Calculated properties

compound	system	method	remark	result
unmodified copper (100)	ordered monolayer of the phosphonic acid C11H23O3P (R-PO(OH)2 → RPO3H* + ½ H2, R = undec-10-enyl), Γ = 5.26 molecules nm⁻², 2/cell	r²SCAN+rVV10 on rev-vdW-DF2 geometries	not checked against measurements; a proton has passed between the heads, so the equation gives their average form	grafting energy per molecule from the vapour onto the ungrafted surface (favourable when negative) -2.80 eV
the gas-phase abstraction Nb(CH3O)5 + O → Nb(CH3O)4(HCHO) + OH	-	ωB97M-V//ωB97X-D3(BJ)	this method missed its lab check on transition metals' reaction enthalpies	molar reaction enthalpy ΔrH at T = 298 K -43.1 kJ mol⁻¹; ΔrG(100 °C, 1 bar) -55.2 kJ mol⁻¹; ΔrG(200 °C, 1 bar) -58.7 kJ mol⁻¹; ΔrG(300 °C, 1 bar) -62.3 kJ mol⁻¹; ΔrG(400 °C, 1 bar) -66.1 kJ mol⁻¹
amorphous mixed oxide of indium, gallium and zinc in the atomic proportions 3:1:1	O atom (of a hydroxyl; neighbours Zn at 2.02 Å (which has 4 O), In at 2.19 Å (6 O), In at 2.35 Å (6 O); H at 0.990 Å; 0.99 Å from the defect) at interstitial H (charge +1; as a hydroxyl; nearest metals Zn at 2.3 Å, In at 2.6 Å, In at 2.6 Å, In at 2.6 Å and In at 3.0 Å), broadening of 1 eV, energy axis shifted so the ZnO peak matches experiment	r²SCAN with a full core hole	such values missed their lab check; a learned potential made the glass; the structure isn't a minimum in HSE06; includes a lasting rearrangement of the glass	O K-edge XANES onset energy at σ = 0.25 Mb 533.50 eV; spectral centroid Ec of the oxygen K-edge absorption in the range 528 to 548 eV 539.17 eV; energy position E_max of the only O K-edge XAS maximum 537.3 eV
amorphous In-Zn oxide (In:Zn = 2:1)	In atom (neighbours O at 2.13, 2.15, 2.19 and 2.20 Å; H at 1.74 Å; nearest metal Zn at 3.15 Å; 1.74 Å from the defect) at an O vacancy holding two H (charge 0; as two H on metals; the missing O was bonded to 1 In and 2 Zn; nearest metals Zn at 2.0 Å, In at 2.1 Å, Zn at 2.3 Å, In at 3.4 Å and In at 3.4 Å)	LAK on r²SCAN geometries	such values missed their lab check, which had only other elements; a learned potential made the glass	quadrupole coupling constant C_Q of ¹¹⁵In -258 MHz; quadrupolar asymmetry 0.36